{"formula": "amorphous phase of In-Ga-Zn-O with 1:2:1 cation stoichiometry", "case": "O atom (bonded to 1 In and 2 Ga; 2.75 Å from the defect) at an O vacancy holding two H (charge 0; as two H on metals; the missing O was bonded to 2 Ga and 1 Zn; nearest metals Ga at 1.7 Å, Zn at 2.6 Å, Ga at 2.6 Å, Ga at 3.1 Å and Ga at 3.1 Å)", "xc": "HSE06 on r2SCAN geometries", "remark": "such values missed their lab check; a learned potential made the glass; includes a lasting rearrangement of the glass", "¹⁷O C_Q [MHz]": 5.94}
{"formula": "gas-phase dissociative ionization e⁻ + SbCl2(NEt2) → SbCl2 + NEt2⁺ (rearranged) + 2 e⁻", "xc": "PBE0-D3(BJ)//ωB97X-D3(BJ)", "remark": "not checked against measurements", "thermochemical onset at 0 K [eV]": 7.45}
{"formula": "cubic nickel disilicide (NiSi2)", "sg": "No. 225", "case": "fluorite structure, uniaxial tension along [111], all other stress components relaxed", "xc": "PBEsol", "true tensile stress σ at ε = 1% [GPa]": 2.04, "true tensile stress σ at ε = 2.5% [GPa]": 4.79, "true tensile stress σ at ε = 5% [GPa]": 8.65, "true tensile stress σ at ε = 7.5% [GPa]": 10.9, "true tensile stress σ at ε = 10% [GPa]": 14.1, "true tensile stress σ at ε = 12.5% [GPa]": 17.2}
{"formula": "pristine Ru(0001)", "case": "Hf atom (bonded to H and 8 C, and to 4 Ru of the surface) of intact adsorbed HfCp2Me2, adsorbed at a surface density of 0.99 × 10¹⁴ per cm²", "xc": "r2SCAN ΔSCF on r2SCAN+rVV10 geometries", "remark": "its lab check passed, but had no case like this; partly dissociated, with a bond stretched by over 18%; its calibration, in a metal, may not carry over; less sure for a transition metal in a compound", "Hf 4f7/2 core-level binding energy (CLBE, Fermi-level reference, aligned to one measured peak) [eV]": 15.38}
{"formula": "B4 zinc oxide", "case": "pair made of N incorporated on the O sublattice and Cu incorporated on the Zn sublattice, most favourable atomic arrangement for each defect charge", "xc": "HSE06", "remark": "not checked against measurements", "formation energy relative to the unstrained crystal at -1.5% hydrostatic volume strain, defect charge 0 [meV]": 1, "formation energy relative to the unstrained crystal at +1.5% hydrostatic volume strain, defect charge 0 [meV]": -4, "E_form(ε_biax = -2%) − E_form(ε_biax = 0), (001) plane, q = 0 [meV]": 13, "E_form(ε_biax = +2%) − E_form(ε_biax = 0), (001) plane, q = 0 [meV]": -29, "E_form(ε = -1%) − E_form(ε = 0), uniaxial σ ∥ [100], q = 0, lowest-energy orientation [meV]": -22, "E_form(ε = +1%) − E_form(ε = 0), uniaxial σ ∥ [100], q = 0, lowest-energy orientation [meV]": -27}
{"formula": "InGaZnO4 (amorphous, quench rate = 3 K/ps)", "case": "O atom (neighbours Zn at 1.87 Å (which has 4 O), Ga at 1.93 Å (5 O), In at 2.09 Å (5 O)), pristine, quenched model 5, 1 eV broadening, energies calibrated against the measured ZnO peak", "xc": "LAK with a full core hole on r2SCAN geometries", "remark": "such values missed their lab check; a learned potential made the glass", "X-ray absorption onset E_onset at the O K edge (0.25 Mb criterion) [eV]": 531.19, "absorption-weighted mean photon energy ⟨E⟩ at the O K edge from 528 to 548 eV [eV]": 538.82, "photon energy of the 1st of 4 absorption maxima at the oxygen K edge [eV]": 534.6, "photon energy of O K-edge absorption peak 2 of 4 [eV]": 539.5, "energy position of peak 3 of 4 in the O K-edge absorption spectrum [eV]": 544.1, "energy of the 4th of 4 peaks in the oxygen K-edge X-ray absorption spectrum [eV]": 546.2}
{"formula": "gaseous GaF2Cl", "case": "name: chlorodifluorogallium", "xc": "G0W0@ωB97X-D3(BJ)//ωB97X-D3(BJ)", "remark": "not checked against measurements", "BE of occupied level 2 (levels counted from the highest, degeneracies grouped) [eV]": 14.3, "BE of occupied level 3 (levels counted from the highest, degeneracies grouped) [eV]": 15.0, "BE of occupied level 4 (levels counted from the highest, degeneracies grouped) [eV]": 15.5, "BE of occupied level 5 (levels counted from the highest, degeneracies grouped) [eV]": 15.7, "BE of occupied level 6 (levels counted from the highest, degeneracies grouped) [eV]": 16.0, "BE of occupied level 7 (levels counted from the highest, degeneracies grouped) [eV]": 17.8}
{"formula": "Si(001)/SiO2/Hf0.5Zr0.5O2 stack", "case": "O atom (bonded to 3 Zr at 2.06 to 2.35 Å; 2.5 Å from the defect's centre; 3.8 Å into the amorphous Hf0.5Zr0.5O2 from the SiO2/Hf0.5Zr0.5O2 interface nearest the channel's lower face) at an O vacancy (charge +2; 2.8 Å into the amorphous Hf0.5Zr0.5O2 from the SiO2/Hf0.5Zr0.5O2 interface nearest the channel's lower face) in a stack", "xc": "r2SCAN ΔSCF on HSE06 geometries", "remark": "atoms' shifts narrowly missed their lab check; one small model of the interface; atoms move off their sites; the defect has rebonded away from its first site; a final state kept from drawing electrons into an empty level; without the defect, a final state kept from drawing electrons into an empty level", "ΔBE (O 1s, same atom, with defect minus without) [eV]": 0.22}
{"formula": "SiO2(101) (α-cristobalite, 4.9 single silanols/nm²)", "case": "band of the umbrella of CH3 bonded to C (mixed with the bend of CH bonded to two C and Ru; C-C stretch of CH bonded to two C and Ru; 2 modes per cell) at the reacting site before the step O-Ru(EtCp)* + N2H4 → O-Ru(NHNH2)* + EtCpH (earlier: Ru(EtCp)(dmpd) binds at O-H and loses dmpd as Hdmpd; dmpd = 2,4-dimethylpentadienyl), 1.6 nm² supercell", "xc": "rev-vdW-DF2", "remark": "such values missed their lab check in r2SCAN+rVV10", "intensity-weighted band center in the harmonic approximation [cm^-1]": 1361}
{"formula": "Si2N2O", "sg": "Cmc21", "case": "Al on Si's site next to B on Si's site, in its lowest form at each charge", "xc": "HSE06", "remark": "not checked against measurements", "relaxation volume in charge state 0 [Å^3]": -2.0}
{"formula": "pristine Ir(111)", "case": "Cl atom (bonded to W, and to Ir of the surface; one of 4 alike) of intact adsorbed WCl6, adsorbed at a surface density of 0.98 × 10¹⁴ per cm²", "xc": "r2SCAN on r2SCAN+rVV10 geometries", "remark": "at best metastable, as a reacted form is lower", "ground-state partial charge on Cl from Bader analysis [e]": -0.40, "final-state Bader charge of Cl, including the core-hole charge [e]": 0.03, "Bader electrons gained by the adsorbate upon core-hole creation (overestimates the charge transfer)": 0.73, "spread of the Cl 2p3/2 initial-state shifts across like atoms (highest minus lowest) [eV]": 0.06}
{"formula": "4H-SiC", "sg": "P63mc", "case": "interstitial C next to interstitial H, net spin 1 μB at charge 0 and 0 μB at charge -1, in a metastable form at charge -1", "xc": "HISS", "remark": "such values missed their lab check", "vertical emission energy for radiative capture of an electron by the defect in charge state 0 [eV]": 0.17, "vertical photoionisation energy for electron release from charge state -1 [eV]": 0.94, "vertical emission energy for radiative capture of a hole by the defect in charge state -1 [eV]": 2.74, "vertical valence-band-to-defect transition energy, initial charge 0 [eV]": 3.51}
{"formula": "near-interface N dangling bond back-bonded to three Ga for SiO2 on polar GaN faces", "case": "0.9 Å into the GaN from interface 2, the N face, (000-1), of GaN against SiO2, total charge 0, reaction: N-H → bare N + H on a nearby anion", "xc": "HSE06", "remark": "one path at one site in one model; not checked against measurements", "Ea (forward) [eV]": 1.11}
{"formula": "a shorted capacitor of wurtzite Al0.67Sc0.33N (0001) between Ru(0001) electrodes", "case": "8 cation planes thick, ordered alloy with zigzag chains of the rarer cation, hcp Ru strained to fit the film, abrupt single-domain model, with 1/3 N added for each outermost cation at its top interface, polarized toward the top interface", "xc": "r2SCAN+rVV10", "remark": "not checked against measurements", "out-of-plane internal field E_int in the film (positive if parallel to the polarization) [MV/cm]": 2.8}
{"formula": "ZrCl4 adsorbed on bare tetragonal W2N(001), of the β-Mo2N type", "case": "coverage 0.68 per nm², intact", "xc": "r2SCAN+rVV10", "remark": "the surface is metastable, as it has a lower form", "surface deformation energy [eV]": 0.53, "distortion energy of the adsorbate, E_dist,ads [eV]": 2.80, "adsorbate-surface interaction energy E_int at the adsorbed geometry [eV]": -8.39, "nonlocal dispersion contribution to the adsorption energy [eV]": -0.84, "adsorption-induced change in zero-point energy [eV]": 0.04, "top harmonic vibrational wavenumber of the adsorbate [cm^-1]": 308}
{"formula": "hexagonal vanadium nitride (VN)", "sg": "No. 187", "case": "La incorporated on the vanadium sublattice", "xc": "r²SCAN", "remark": "not checked against measurements", "defect formation energy of dissolved La, chemical potentials fixed by bulk La and bulk V [eV]": 7.62}
{"formula": "bilayer of GaSe-type Ga2SSe (Se-Ga-Ga-S from the bottom) on GaSe midway between AbbA BaaB and AbbA CbbC stacking", "case": "stacking listed bottom to top, anions in uppercase, layers strained to a common in-plane lattice constant", "xc": "rev-vdW-DF2", "remark": "not checked against measurements; sensitive to the choice of valence shells", "ΔE relative to AbbA BaaB stacking [meV per unit cell]": 13.04, "distance from the top atomic plane of the lower layer to the bottom atomic plane of the upper layer [angstrom]": 3.344}
{"formula": "Rh(111)-supported Mn4 cluster", "case": "unreacted on the surface", "xc": "PBEsol", "remark": "the same calculation in r2SCAN+rVV10 missed its lab check", "relative energy of the upright or heaped isomer with respect to the flat-lying isomer [eV]": 1.89}
{"formula": "a 6-layer stack of WS2 in AbA BcB CaC AbA CaC BcB stacking", "case": "sites lettered from the bottom, anions in capitals", "xc": "rev-vdW-DF2 with spin-orbit coupling", "remark": "not checked against measurements", "electrostatic potential offset of layer 2 relative to layer 1 (averaged over each layer's atoms, layers labelled from the bottom) [mV]": -51.6, "electrostatic potential offset of layer 3 relative to layer 2 (averaged over each layer's atoms, layers labelled from the bottom) [mV]": -60.6, "electrostatic potential offset of layer 4 relative to layer 3 (averaged over each layer's atoms, layers labelled from the bottom) [mV]": -59.7, "electrostatic potential offset of layer 5 relative to layer 4 (averaged over each layer's atoms, layers labelled from the bottom) [mV]": 59.6, "electrostatic potential offset of layer 6 relative to layer 5 (averaged over each layer's atoms, layers labelled from the bottom) [mV]": 51.7}
{"formula": "cubic scandium nitride (ScN)", "sg": "No. 225", "case": "under uniaxial tension along [110], all other stress components relaxed", "xc": "RPBE", "remark": "past the first instability in r2SCAN", "true tensile stress σ at ε = 22.5% [GPa]": 38.8, "true tensile stress σ at ε = 25% [GPa]": 39.4, "true tensile stress σ at ε = 27.5% [GPa]": 39.7, "true tensile stress σ at ε = 30% [GPa]": 39.6, "true tensile stress σ at ε = 32.5% [GPa]": 39.3, "true tensile stress σ at ε = 35% [GPa]": 38.6}
{"formula": "bare anatase TiO2(101)", "case": "surface O atom (bonded to 2 Ti, and to Al of the adsorbate; 0.1 Å above the adsorbate-free surface's top heavy atom; one of 2 alike) beside the adsorbed product of the step AlMe2* → AlMe* + Me* (earlier: AlMe3 monomer dissociates at its bond to Me), coverage 0.86 per nm²", "xc": "r2SCAN on r2SCAN+rVV10 geometries", "remark": "the product may have lower forms", "ground-state partial charge on O from Bader analysis [e]": -1.36, "final-state Bader charge of O, including the core-hole charge [e]": -0.83, "spread of the O 1s initial-state shifts across like atoms (highest minus lowest) [eV]": 0.27}
{"formula": "β-Si3N4(0001) with 6.0 NH2 and 6.0 NH per nm²", "case": "band of the Si-N stretch of NH2 bonded to Si (mixed with the motion of the slab's own bonds; one mode per cell) at the reacting site after the step N-HfCl2(NH2)* + NH3 → N-HfCl(NH2)2* + HCl (earlier: HfCl4 binds at N-H and loses Cl as HCl, then NH3 replaces the grafted group's Cl with NH2, releasing HCl), 1.5 nm² cell", "xc": "rev-vdW-DF2", "remark": "the product may have lower forms", "avg. bond length (stretching bonds) [angstrom]": 1.746}
{"formula": "InF3(01-12)", "case": "reaction In* + F* + H2O(g) → In(OH)* + HF(g) at a top In atom (originally bonded to 6 F), 1.17 nm² cell", "xc": "r2SCAN+rVV10", "remark": "not checked against measurements", "ligand-uptake reaction energy [eV]": 0.10}
{"formula": "wurtzite GaN", "sg": "P63mc", "case": "Be on Ga's site next to Mn on Ga's site, in its lowest form at each charge", "xc": "DD-r2SCAN", "remark": "not checked against measurements", "lowest principal value of the defect elastic dipole, q = +1, Fermi energy at the valence-band maximum (expansion positive) [eV]": -10.7, "elastic dipole P_mid (intermediate eigenvalue, positive for outward expansion of the crystal), charge +1, EF = VBM [eV]": -9.5, "most positive principal value of the elastic dipole tensor for charge state +1, Fermi level pinned at the VBM (positive for an expansive defect) [eV]": -6.9}